Calculated properties

When a tungsten-on-chromium substitution in Cr2V3 [I4/mmm] (site fraction 1/10) is calculated with HSE, the density of states N(E) averaged over approximately EF ± 0.4 eV is 0.934 states/eV per atom. When a neutral missing oxygen atom (next to 1 Ta and 2 V) in TaVO4 [P2/c] (supercell of 24 atoms) is calculated with r²SCAN+D3(BJ)-ATM, the cell spin magnetic moment is 8 μB and the max. atomic spin moment ms is 1.657 μB. When Fe13Si2(100) [C2/m] (film 11.3 angstroms in thickness) is calculated with HSEsol (remark: doubtful), the E_vac − EF is 4.4 eV. We ran r²SCAN on a neutral missing phosphorus atom in CdMgCs2P2 [P-4m2] (supercell of 24 atoms) (remark: doubtful) and found that its cell spin magnetic moment is 0.407 μB and its max. atomic spin moment ms is 0.053 μB. When RuAg(11-20) [R-3m] (film 8.1 angstroms in thickness) is calculated with CHGNet 0.3.0 (machine-learned potential), the surface energy γ is 0.9 J/m2. We ran GGA-PBEsol on a palladium-on-manganese substitution in L12 Pt3Mn (site fraction 1/8) (remark: doubtful) and found that its substitution energy is 1.3 eV. We ran PET-OMat-S (machine-learned potential) on VAu2 [Cmcm] (remark: doubtful) and found that its heat of formation is 0.0 eV per atom. We ran HSE on La2CaAs2(100) [P4/mbm] (film 4.0 angstroms in thickness) and found that its theoretical E_gap is 0.0 eV. We ran HSE12s on FeNbGe(010) [Pnma] (film 3.8 angstroms in thickness) (remark: doubtful: it includes the strain energy of another functional's geometry) and found that its surface energy γ is 2.4 J/m2. When a vanadium-on-niobium substitution in Ga2Nb3C [P4132] (site fraction 1/12) is calculated with SCAN+rVV10 (remark: doubtful: it includes the strain energy of another functional's geometry), the substitution energy is 0.3 eV. When a neutral Ti vacancy in Ti2VGe6 [C222] (36-atom cell, from the pure elements) is calculated with MACE-MPA-0 (machine-learned potential), the defect formation energy is 2.5 eV. We ran r²SCAN on FeMn3Nb4 [Pmmm] and found that its lattice parameter a is 3.056 angstrom, its lattice constant b is 4.331 angstrom and its unit cell dimension c is 8.629 angstrom. When IrSbP [P21/c] is calculated with HSE, the average distance between Ir and its 7 nearest neighbours is 2.548 angstrom. When a slab model of the (100) surface of Au8Pd2Y (≈7-Å-thick layer with the outermost Au substituted by Cu, indices in the ordered crystal's lattice basis) is calculated with HSE, the theoretical E_gap is 0.0 eV. When a bromine-on-oxygen substitution (4-fold site) in fergusonite lutetium niobate [C2/c] (site fraction 1/16) is calculated with HSE, the theoretical largest energy gap near the Fermi level is 3.058 eV, the theoretical energy of the lowest unoccupied state relative to the highest occupied state is 1.714 eV, the cell spin magnetic moment is 1 μB and the max. atomic spin moment ms is 0.482 μB. We ran DD-r²SCANH on Ca3N2 (calcium nitride) [C2/m] and found that its theoretical largest energy gap near the Fermi level is 2.919 eV and its theoretical energy of the lowest unoccupied state relative to the highest occupied state is 2.919 eV. Measurements on Ca3N2 (α, anti-bixbyite, Ia-3) find a band gap of 1.55 eV. We ran r²SCAN on Ga2Au3AgTi2 [P4mm] and found that its density of states N(E) averaged over approximately EF ± 0.4 eV is 0.511 states/eV per atom, its spin polarization near EF is 14.39 %, its max. atomic spin moment ms is 0.923 μB and its mixing enthalpy with respect to P4/mmm TiAu2Ga and P4/mmm TiAg2Ga is -9.311 meV per atom. When a neutral Al vacancy (site 1 of 3) in In2GaAl3P6 [Pm] (24-atom cell, from the pure elements) is calculated with MACE-MPA-0 (machine-learned potential), the defect formation energy is 3.6 eV. We ran GGA-PBEsol on a neutral missing molybdenum atom (next to 8 Mo) in Mo2Ta [P-3m1] (36-atom supercell, Mo-rich conditions) and found that its defect formation energy is 4.7 eV. We ran r²SCAN on a tantalum-on-scandium substitution in Heusler SnPd2Sc (site fraction 1/8) and found that its lattice parameter a is 6.539 angstrom, its mean distance between the dopant and its 8 nearest neighbours is 2.714 angstrom and its relative change in mean atomic volume is -0.029 %. We ran GGA-PBEsol on a neutral copper self-interstitial in SnHgCu2S2Te2 [C2] (supercell size: 32 atoms, reference: pure elements) and found that its defect formation energy is 1.1 eV. We ran r²SCAN on AgMgKSe2 [P2/c] and found that its direction-averaged hole mass mh (harmonic mean) is 0.607 mₑ. When Hf substituting for Ta (site 3 of 3) in Ta3WO6 [R3] (1 in 12) is calculated with GGA-PBEsol, the density of states N(E) averaged over approximately EF ± 0.4 eV is 0.432 states/eV per atom. When the (10-10) surface of Sc6ZnBi2 [P-62m] (6.7 Å film) is calculated with r²SCAN+D3(BJ)-ATM+SOC (remark: doubtful: it includes the strain energy of another functional's geometry), the surface energy γ is 1.2 J/m2.